First-principles data

AgAuLa4Mg6 [Fmm2]
functional: r2SCAN+SOC
V/N: 26.9 Å³/atom

MgCdZn2O4 [P-42m]
functional: DFT-LDA
calculated minimum direct band gap: 0.796 eV